Simulation summary

1. AlHf2Ge3 (Amm2), (102)-oriented surface, half a layer of Ge termination above Ge and Al: r2SCAN work function 4.21 eV
2. CrAg6SiO8 (I41/amd), (101)-oriented surface, O termination above 2 Ag, 2 O, AgSiO (out of AgSiO2) and 2 Ag: r2SCAN work function 5.29 eV
3. CsCl-type FeTi, (111)-oriented surface, Ti termination above Fe: r2SCAN work function 3.26 eV
4. NbO2 (niobium dioxide) (I41/amd), (001)-oriented surface, NbO2 termination above NbO2: r2SCAN work function 3.32 eV
5. Sc3HfAl8 (R3m), (10-11) surface, ending in Sc over 3 Al, Sc, Al and Hf: r2SCAN work function 3.77 eV
6. BiNiLa (F-43m), (111)-oriented surface, Bi termination above Ni: r2SCAN work function 4.82 eV
7. BiNiDy (F-43m), (111)-oriented surface, Bi termination above Ni: r2SCAN work function 4.80 eV
8. CoTe2 (P-3m1), (0001) surface, ending in Te over Co: r²SCAN+rVV10 work function 5.11 eV
9. Hf6ScN8 (Fm-3m), (100)-oriented surface, ScHf2N4 termination above Hf4N4: r2SCAN work function 2.70 eV
10. In3Ir (P42/mnm), (111)-oriented surface, In termination above 2 In: r2SCAN work function 4.33 eV
11. TaSr6O8 (Fm-3m), (100)-oriented surface, Sr2TaO4 termination above O: r2SCAN work function 2.40 eV
12. SmPt2Si2 (P4/nmm), (101) surface, ending in half a plane of Sm over PtSi: r2SCAN work function 3.09 eV
13. InCo2Sm (Pmma), (100)-oriented surface, Co termination above SmCoIn: r2SCAN work function 4.00 eV
14. Mg2Si (Pnma), (100) surface, ending in Mg over Mg and 2 Si: r2SCAN work function 3.11 eV
15. ZnIr2CaSi (P4/nmm), (001)-oriented surface, Ir termination above Ca: r2SCAN work function 3.94 eV
16. cubic Laves phase W2Zr, (100)-oriented surface, half a layer of W termination above Zr: r2SCAN work function 3.94 eV